compound	symmetry	method	valence spin splitting [meV]	valence spin splitting coefficient α [eV Å]	conduction spin splitting [meV]	conduction spin splitting coefficient α [eV Å]
C20H18I2N2O6Pd	P-1, No. 2	r2SCAN with spin–orbit coupling	0.00	0.00	0.00	0.00